The reaction GeH4(g) → GeH3* + H* (dissociative adsorption; GeH3 goes to the Al atom and H to the N atom) at two top atoms that face each other across a trough (bare Al and bare N) on adsorbate-free AlN(10-10) (periodic surface cell, 1.23 nm²) was studied in r²SCAN+rVV10, where its Bader charge of the reacting Al atom at the transition state equals 2.42 e, its Bader charge of the reacting N atom at the transition state equals -2.30 e, its Bader charge of the reacting Ge atom at the transition state equals 0.97 e and its Bader charge of the reacting H atom at the transition state equals 0.02 e. Within r²SCAN+rVV10, the reaction O-AlEt2* + H → O-AlEt* + C2H6 (ligand's removal by a hydrogen atom; following O-H* + AlEt3 → O-AlEt2* + C2H6; the grafted Al is bonded to one O and one OH of the surface) on α-cristobalite SiO2(101) with 4.9 single silanols per nm² (1.63 nm² cell) (remark: charges from the smooth valence density) is found to have a Bader charge of the reacting Al atom at the transition state of 2.23 e, a Bader charge of the reacting C atom at the transition state of -0.56 e and a Bader charge of the reacting H atom at the transition state of -0.11 e. The etch step *AlF + *O + HF(g) + H2O(g) → *AlF-F + *O-H + H2O(g) (HF splitting its H-F bond over AlF and O, with H2O as the proton's relay) on amorphous Al2O3 with 7.2 × 10¹⁴ F atoms/cm² (one Al at the site, pre-reaction Al–F 1.78 Å, Al–O 1.80/1.88/1.88/1.88 Å, 1.11 nm² supercell) was studied in r²SCAN+rVV10 (remark: one patch of a glass that a learned potential made; one site of one small amorphous model; the saddle covers only a later part of the step; the surface is metastable, as it has a lower form; charges from the smooth valence density), where its Bader charge of the reacting Al atom at the transition state equals 2.52 e and its Bader charge of the reacting F atom at the transition state equals -0.85 e.